crystal; space group; case; method; remark; conduction-band effective mass [m_e]; measured
WK2O4; #12; -; DFT (PBEsol); -; 0.58; -
LiYF4; R-3m; -; DFT (PBE); -; 0.61; -
Hf3Ag2La2O10; #139; -; PBE+U; -; 0.60; -
Bi3AgNa2S6; #12; -0.5% biaxial strain in the (001) plane; DFT (PBE); -; 0.24; -
Al2GaIn2P5; #8; -; mBJ; doubtful; 0.20; -
Pb7GeO8; #8; on the lattice of Sn7GeO8; DFT (LDA); -; 0.37; -
BiVLi2O6; #146; -; r2SCAN+rVV10; doubtful; 0.75; -
AlSc5N6; #156; on the lattice of In5AlN6; DFT (PBEsol); -; 1.33; -
Sn2GeSiO8; #35; -; revPBE; -; 0.20; -
TiCl4; #13; -; PBE+D3(BJ); doubtful; 3.79; -
CaZrO3; Pnma; -; DFT (PBEsol); -; 0.73; -
Ag2K3Rb3O2; #115; -; DFT (r2SCAN); doubtful; 0.34; -
SnRbBr2I; #123; -; DFT (PBE); -; 0.08; -
NiTa2O6; P-1; -1% biaxial strain in the (001) plane; DFT (PBEsol); doubtful; 2.90; -
Al2Ga2SbPAs2; #39; -4.5% biaxial strain in the (010) plane, other dimensions held; DFT (PBEsol); -; 0.19; -
Zn3Be2Se2Te3; #160; -; DFT (PBE); -; 0.13; -
ScLuO3; #156; -; DFT (PBEsol); -; 0.99; -
BiNbLi2O6; #148; -; DFT (PBEsol); -; 0.73; -
high tridymite (SiO2); -; -; PBE+D3(BJ); -; 0.59; SiO2 (amorphous): electron mass = 0.5 m_e (film, tunnelling effective mass, thermally grown thin oxide, Fowler-Nordheim tunnelling)
Sn4S7Se; #160; -0.75% uniaxial strain along [1-100]; DFT (PBE); -; 0.42; -
KTaO3; R-3; -; DFT (PBE); doubtful; 2.88; KTaO3 (perovskite, Pm-3m): electron mass = 0.8 m_e (density-of-states, Seebeck coefficient)
Cs2PNO6; Pm; +1% biaxial strain in the (100) plane; WC; -; 1.09; -
Sc3InN4; C2/m; -3% biaxial strain in the (001) plane, other dimensions held; DFT (PBE); -; 0.44; -
PbHg2Zn2S5; Imm2; on the lattice of CdHg2Zn2S5; DFT (PBEsol); -; 0.41; -
Ge2SSe; -; two-dimensional (2D) nanosheet, +1.2% biaxial strain in its plane; revTPSS; doubtful; 0.20; -
Bi2Ba2O5; #14; +2.4% biaxial strain in the (001) plane, other dimensions held; DFT (r2SCAN); -; 0.58; -
InScY2N4; #119; -; DFT (PBEsol); -; 0.29; -
Al3GaIn2N6; #156; at 5 GPa; PBEsol+D3(BJ); -; 0.18; -
ZnHgCd2S4; #156; -1.6% biaxial strain in the (0001) plane; DFT (r2SCAN); -; 0.13; -
Zn2CdMgS4; #156; +1.5% uniaxial strain along [11-20], other dimensions held; PBE+D3(BJ)+U; -; 0.20; -
AlGa3P3As; #8; +1% biaxial strain in the (001) plane; DFT (PBE); -; 0.11; -
Ta2O5; #65; +1.2% biaxial strain in the (010) plane; DFT (PBEsol); doubtful; 0.40; -